Simulation summary

[r2SCAN+rVV10] free-standing rutile (P42/mnm) GeO2(101) slab with 6 cation layers, cell: 2×1, cell area: 46 Å², HF uptake: 2 per face per cell (remark: not checked against measurements; sensitive to the arrangement of H): absolute value of the vacuum-level discontinuity across the film = 0.00 eV, IE shift vs. bare film (from bulk Ev, avg. of both faces) = 0.39 eV